Computed values

[ωB97M-V//ωB97X-D3(BJ)] gaseous RuI(CO)2⁺, singlet, cation of: dicarbonyliodoruthenium: S–T gap E_triplet − E_singlet (without ZPVE) = 0.35 eV
[PBE0-D3(BJ)//ωB97X-D3(BJ)] gaseous Rh(CO)2⁺, singlet, cation of: dicarbonylrhodium (remark: a ground state's spin is unsure): S–T gap E_triplet − E_singlet (without ZPVE) = 0.05 eV